Calculations on a 2-QL In2S3 film (α-In2Se3 prototype) with AcBbA–BcCaB stacking and a tetrahedral–tetrahedral interface (strain: +2% biaxial, stacking order: bottom → top, anions: uppercase) with HSE06 on r2SCAN+rVV10 geometries (remark: not checked against measurements; a layer's own planes slip at some shifts, so it may keep its form only by symmetry) yield a ⟨φ⟩_top − ⟨φ⟩_bottom (layer averages of the electrostatic potential at the atoms) of 41.1 mV.